{"formula": "BeO in the wurtzite structure", "case": "stress-free", "xc": "r²SCAN+rVV10", "remark": "not checked against measurements", "electromechanical coupling kt² [%]": 0.2}
{"formula": "the gas-phase reaction PH2(NHtBu) → PH2(NH2) + Me2C=CH2", "xc": "ωB97M-V//PBE0-D3(BJ)", "remark": "not checked against measurements", "activation enthalpy at 298 K (one step) [kJ/mol]": 296.2, "Gibbs energy of activation at 298 K and 1 bar (one step) [kJ/mol]": 292, "Gibbs energy of activation at 500 K and 1 bar (one step) [kJ/mol]": 289, "Gibbs energy of activation at 700 K and 1 bar (one step) [kJ/mol]": 287}
{"formula": "amorphous Si3N4 surface terminated with 4.3 NH2 and 4.3 NH per nm²", "case": "etch step (*N)3Si(NH2) + HF(g) + H2O(g) → (*N)3SiF + H2O(g) + NH3(g) (HF replacing NH2, with H2O as the proton's relay), at the Si that starts bonded to N at 1.72, N at 1.75, N at 1.77 and N at 1.77 Å, whose 1.72 Å bond breaks, 1.16 nm² cell", "xc": "r²SCAN+rVV10", "remark": "one patch of a glass that a learned potential made; one site of one small amorphous model; the saddle covers only a later part of the step; the surface is metastable, as it has a lower form", "Si-F distance at the transition state (a bond that the reaction forms) [Å]": 1.68, "O-H distance at the transition state (a bond that the reaction forms) [Å]": 0.97, "N-H distance at the transition state (a bond that the reaction forms) [Å]": 1.01, "F-H distance at the transition state (a bond that the reaction breaks) [Å]": 1.90, "O-H distance at the transition state (a bond that the reaction breaks) [Å]": 3.50, "Si-N distance at the transition state (a bond that the reaction breaks) [Å]": 2.43}
{"formula": "cubic Si", "sg": "Fd-3m", "case": "in tension along [210], other stresses relaxed", "xc": "r2SCAN", "transverse strain (perpendicular to the load and to [001], at 15% tensile strain) [%]": -1.0, "transverse strain (perpendicular to the load and to [001], at 17.5% tensile strain) [%]": -1.0, "transverse strain (perpendicular to the load and to [001], at 20% tensile strain) [%]": -0.9, "transverse strain (perpendicular to the load and to [001], at 22.5% tensile strain) [%]": -0.9, "transverse strain (perpendicular to the load and to [001], at 25% tensile strain) [%]": -1.0}
{"formula": "gaseous Mo(acac)2", "case": "name: bis(acetylacetonato)molybdenum", "xc": "ωB97M-V//ωB97X-D3(BJ)", "change in the cation's energy on relaxing from the neutral's geometry [eV]": -0.54}
{"formula": "bare Ru(0001)", "case": "tetrakis(dimethylamido)hafnium adsorbed on a full inhibitor layer of methanesulfonic acid (bound by MeSO3H → CH3SO3* + ½ H2; 5.7 per nm²), 1.57 nm² cell", "xc": "transition-state theory on optB88-vdW//r²SCAN+rVV10", "remark": "not checked against measurements; with estimated vibrations", "log10 of the rate constant of molecular desorption in s⁻¹ (150 °C)": 10.2, "log10 of the rate constant of molecular desorption in s⁻¹ (250 °C)": 11.9, "log10 of the rate constant of molecular desorption in s⁻¹ (350 °C)": 13.0}
{"formula": "O_i near the a-HfO2/a-InGaZnO4 interface", "case": "1.4 Å into the amorphous InGaZnO4 from interface 1, bonded to 1 O at charge +2, bonded to 1 Ga + 3 Zn at charge -2", "xc": "HISS", "remark": "one site in one model; includes a wider rearrangement of the stack; the defect moves or rebonds away from this site; not converged with the cell's size; the same calculation in HSE06 missed its lab check", "effective correlation energy U (charge +1) [eV]": -1.13}
{"formula": "alpha-Al2O3", "case": "N_{O}, in its lowest form at each charge", "xc": "r2SCAN", "remark": "the supercell may bias an open shell's anisotropy; not checked against measurements", "slope of the formation energy with tensile biaxial strain in the (001) plane (charge 0) [meV/%]": -61, "slope of the formation energy with tensile strain under uniaxial stress along [100] (charge 0, minimum over orientations) [meV/%]": -42, "slope of the formation energy with tensile strain under uniaxial stress along [100] (charge 0, maximum over orientations) [meV/%]": -11}
{"formula": "otherwise clean Si(001)-2×1 with one C atom in the nearest like top site not bonded to the site", "case": "reaction SiH2* → SiH* + H* (decomposition of an adsorbed fragment; the group's H moves to a surface Si atom that is two bonds from its site) bridging the two atoms of one dimer (Si and Si), 2.36 nm² cell", "xc": "RPBE//r²SCAN+rVV10", "remark": "not checked against measurements", "reaction energy (to the product, at the best site found) [eV]": -0.31}
{"formula": "homogeneous gas-phase silylation step SiH3Cl + SiH4 → Si2H6 + HCl", "xc": "transition-state theory with Eckart tunneling on CCSD(T)//ωB97X-D3(BJ)", "remark": "not checked against measurements", "log10 of the rate constant in cm³ molecule⁻¹ s⁻¹ (100 °C, high-pressure limit)": -47.7, "log10 of the rate constant in cm³ molecule⁻¹ s⁻¹ (200 °C, high-pressure limit)": -40.2, "log10 of the rate constant in cm³ molecule⁻¹ s⁻¹ (300 °C, high-pressure limit)": -35.2, "log10 of the rate constant in cm³ molecule⁻¹ s⁻¹ (400 °C, high-pressure limit)": -31.7}
{"formula": "the reaction N(CH3)3* → CH3N(CH2)CH3* + H* on Pt(111)", "xc": "r²SCAN+rVV10//rev-vdW-DF2", "remark": "not checked against measurements", "reaction energy (each species adsorbed separately) [eV]": -0.31}
{"formula": "interstitial O in amorphous Ga2O3", "case": "at a site where it rests at charge 0 as a peroxide ion, with O bonded to Ga at 1.88 Å, Ga at 2.08 Å, and O bonded to Ga at 1.88 Å, Ga at 2.01 Å, Fermi level at the conduction band minimum, against ½O2", "xc": "HSE06", "remark": "a learned potential made the glass; not checked against measurements, and a related check on crystals missed; one site in one model", "formation energy (charge 0) [eV]": 1.15, "formation energy (charge -2) [eV]": -2.67}
{"formula": "an isolated pair of neutral Cl and Zn atoms", "case": "lowest electronic state found, relative to the separate atoms", "xc": "scalar-relativistic Hartree-Fock", "remark": "not checked against measurements", "interaction energy (1.8 Å apart) [eV]": -0.386, "interaction energy (2 Å apart) [eV]": -1.676}
{"formula": "o-Hf0.5Zr0.5O2 layer with TiN(111) contacts on both sides and a surplus of 5.6 O atoms per nm²", "case": "Ti atom (bonded to 3 N at 1.98 to 2.09 Å, 2 O at 2.17 to 2.18 Å and 1 Cl at 2.43 Å; bonded to the added Cl; in the electrode's outer plane that the polarization points away from) at Cl on O's site (1.6 Å into the orthorhombic Hf0.5Zr0.5O2 from the electrode's outer plane that the polarization points away from) in a stack", "xc": "r2SCAN", "remark": "one small model of the interface; the oxide has a head-to-head domain wall", "Bader charge of Ti (ground state) [e]": 1.69}
{"formula": "charge-compensated Y-doped tetragonal Hf0.5Zr0.5O2 (P42/nmc) with Y on 6.25% of cation sites and vacancies on 1.56% of O sites", "case": "clamped to the polar phase's (001) plane at +3% biaxial strain, in its own lowest orientation, one quasi-random Hf15Zr15Y2O63 cell", "xc": "r²SCAN+rVV10", "remark": "not checked against measurements; the tetragonal cell is distorted, and is tetragonal only on average", "mean optical permittivity": 4.66}
{"formula": "GaEt3 adsorbed on hydroxylated anatase TiO2(001), with 4.7 terminal OH per nm²", "case": "coverage 0.78 per nm², intact", "xc": "r²SCAN+rVV10", "remark": "the real surface's reconstruction is left out", "deformation energy of the surface [eV]": 0.17, "deformation energy of the adsorbate [eV]": 0.18, "interaction energy of the deformed adsorbate and surface [eV]": -1.38, "nonlocal dispersion term of the adsorption energy [eV]": -0.45}
{"formula": "H_i near the a-Al2O3/a-In3GaZn2O8 interface", "case": "2.3 Å into the amorphous Al2O3 from interface 1, bonded to 1 O at charge +1, bonded to 1 Ga + 1 In at charge -1, Fermi level at the VBM of amorphous In3GaZn2O8, against H2 molecules", "xc": "r2SCAN", "remark": "one site in one model; not checked against measurements", "formation energy (charge +1) [eV]": -1.99}
{"formula": "wurtzite AlN with Sc on 41.7% of the cation sites, with the dopants filling adjacent basal planes in turn", "case": "stress-free, Al28Sc20N48 cell", "xc": "r²SCAN+rVV10", "mean Born effective charge of Sc (perpendicular to c) [e]": 3.17, "mean Born effective charge of Sc (along c) [e]": 2.86, "mean Born effective charge of Al (perpendicular to c) [e]": 2.60, "mean Born effective charge of Al (along c) [e]": 2.93, "mean Born effective charge of N (perpendicular to c) [e]": -2.84, "mean Born effective charge of N (along c) [e]": -2.90}
{"formula": "gaseous NiH(NH2)Cl2", "xc": "ωB97X-V", "remark": "spin-contaminated; a species has a lower, rearranged form", "dipole moment [D]": 2.46}
{"formula": "wz-Ga0.75Sc0.25N with a cation-site La concentration of 2.08%", "case": "stress-free, one quasi-random Ga35Sc12LaN48 cell", "xc": "r²SCAN+rVV10", "volume per cation site [Å³]": 24.32, "c/a ratio": 1.588, "mean internal parameter u": 0.3839}
{"formula": "gas-phase reaction SbH2(NEtMe) → SbH2 + NEtMe", "xc": "CCSD(T)//PBE0-D3(BJ)", "remark": "not checked against measurements", "bond dissociation enthalpy at 298 K [kJ/mol]": 205.6}
{"formula": "gas-phase PtCl2(CO)2···SiH2I2 adduct formed prior to ligand exchange to PtClI(CO)2 and SiH2ClI", "case": "singlet", "xc": "ωB97X-D3(BJ)", "entropy at 298 K and 1 bar relative to the separated reactants [J/(mol K)]": -159.4, "total Hirshfeld charge on the first reactant's atoms [e]": 0.01}
{"formula": "reaction Pt(MeCp)(CH3)2* → Pt(MeCp)(CH3)* + CH3* on Si-terminated PtSi(011) (axes b < a < c)", "xc": "harmonic transition-state theory on RPBE//rev-vdW-DF2", "remark": "the barrier may be far too high, as the path may not begin at the reactant's lowest pose", "log10 of the forward rate constant in s⁻¹ (200 °C)": 7.7, "log10 of the forward rate constant in s⁻¹ (300 °C)": 8.7, "log10 of the forward rate constant in s⁻¹ (400 °C)": 9.4, "log10 of the backward rate constant in s⁻¹ (300 °C, per site at unit coverages)": -4.7}
{"formula": "CCHC(O)CHCC* → CCCHCO* + CHC* on Mo(110)", "xc": "rev-vdW-DF2", "remark": "not checked against measurements", "reaction energy (each species adsorbed separately) [eV]": -0.42}